With SevenNet-l3i5 (machine-learned potential), we obtain for tetragonal NbW3Co8 [P-4m2, No. 115] a NbCo2–WCo2 mixing energy (Fd-3m endmembers as reference) of 3.194 meV/atom.